HSE06 on r2SCAN geometries run on amorphous InGaZnO4 of low density (4.75 g/cm³), O atom (neighbours Ga at 1.88 Å (which has 4 O), In at 2.07 Å (5 O), Ga at 2.14 Å (5 O), In at 2.42 Å (4 O); 3.25 Å from the defect) at an O vacancy (charge +1; the missing O was bonded to 1 In, 1 Ga and 1 Zn; nearest metals Zn at 1.9 Å, In at 2.1 Å, Ga at 2.1 Å, Ga at 3.1 Å and Zn at 3.7 Å) (remark: a learned potential made the glass; this form is never the stable one in HSE06) finished: net s spin on the atom (in its PAW sphere) = 0.005 electrons, net p spin on the atom (in its PAW sphere) = 0.037 electrons